According to DFT-r2SCAN, Sc3NbNi8 (space group R3m) has a calculated band-gap energy of 0.00 eV.

At the DFT-r2SCAN level, Co3Ni12V (space group P4/mmm) shows a V 3d contribution to N(EF) in states per eV per V atom of 0.84, a Co 3d contribution to N(EF) in states per eV per Co atom of 1.46 and a Ni 3d contribution to N(EF) in states per eV per Ni atom of 1.00.